Computed values

[PET-OMAD-S (machine-learned potential)] LaRhSn₃ (space group I4mm): mean atomic volume = 24.3 Å³ per atom
[PBEsol] RuCoPbO6 (space group P312), at 8 GPa: magnetic moment per atom = 0.11 Bohr magnetons per atom
[HSE06] ScAg₅ (space group P-62m): mean atomic volume = 18.2 Å³ per atom
[r2SCAN] ordered In₀.₅Al₀.₂₅Ga₀.₂₅S (space group P1): polycrystalline shear wave velocity = 2.434 km/s, Debye temperature (elastic) = 278.1 K
[r2SCAN] TaMo₅ (space group Cmmm), 15 GPa (remark: without LO-TO splitting): highest optical phonon frequency at Γ = 294 1/cm
[r2SCAN+rVV10+SOC] In₅PBi₂Sb₂ (space group R3m), lattice parameters set to Ga₅PBi₂Sb₂ values: density of states N(E) averaged over approximately EF ± 0.2 eV = 0.045 states/eV per atom
[HSE06] AgNi2InSb (space group P3m1): density of states N(E) averaged over approximately EF ± 0.2 eV = 0.282 states/eV per atom
[r2SCAN+D3(BJ)-ATM] Ba2ScAuO4 (space group P4/mmm) (remark: without LO-TO splitting): highest optical phonon frequency at Γ = 687 1/cm